Crystal & Case & Theory & Remark & Core-level F 1s binding-energy shift (relative to F bonded to Mo in gaseous MoF6) [eV] \\
\hline
amine-functionalized monoclinic HfO$_{2}$(001) bearing 3.8 bridging NH$_{2}$ and 3.8 bridging OH groups per square nanometer & F atom (bonded to Mo, and to Hf of the surface; one of 2 alike) of intact adsorbed MoF6, adsorbate coverage of 0.95 per nm² & HSE06 ΔSCF on r2SCAN+rVV10 geometries & not checked against measurements; the surface is metastable, as it has a lower form; at best metastable, as a reacted form is lower & -3.90 \\